We ran r2SCAN+rVV10 on KNi(N2HS2)(CN)2 (P21/c) and found that its energy above hull is 331 meV/atom, its cohesive energy is 4.50 eV/atom and its density is 2.17 g/cm³. When BiNa2NpO6 (P21/c) is calculated with r2SCAN, the volume is 14.1 Å³ per atom. We ran r2SCAN on AuSc2Si (Amm2) and found that its colour CIELAB (L*) is 78, its colour CIELAB (a*) is -4, its colour CIELAB (b*) is 12 and its colour CIELAB (C*) is 13. We ran r2SCAN on AlPt2Sc4 (R-3m) and found that its formation energy is -0.94 eV per atom.